Computed values

bare Ru(0001), surface Ru atom (bonded to 9 Ru, and to Cl of the adsorbate; level with the adsorbate-free surface's top heavy atom; one of 2 alike) beside intact adsorbed Si2Cl6, coverage 0.99 per nm² / PBEsol ΔSCF on r2SCAN+rVV10 geometries (remark: its lab check passed, but had no case like this; at best metastable, as a reacted form is lower) / binding energy Eb of the ruthenium 3d5/2 level with respect to the Fermi energy after calibration to one experimental line: 279.73 eV / Ru 3d5/2 relative binding energy (substrate line set to zero): -0.26 eV